Calculated properties

formula	method	remark	log₁₀ of the second-order rate constant (cm³ molecule⁻¹ s⁻¹) in the infinite-pressure limit at 100 °C	log₁₀ of the second-order rate constant (cm³ molecule⁻¹ s⁻¹) in the infinite-pressure limit at 200 °C	log₁₀ of the second-order rate constant (cm³ molecule⁻¹ s⁻¹) in the infinite-pressure limit at 300 °C	log₁₀ of the second-order rate constant (cm³ molecule⁻¹ s⁻¹) in the infinite-pressure limit at 400 °C
Pt(CH2CHCH2)2 + SiCl(CH3)3 → Pt(CH2CHCH2)Cl + Si(CH2CHCH2)(CH3)3 (gas-phase ligand exchange)	transition-state theory with Eckart tunneling on ωB97M-V//ωB97X-D3(BJ)	not checked against measurements; part of the path wasn't followed, so the barrier may be higher	-31.8	-28.4	-26.1	-24.5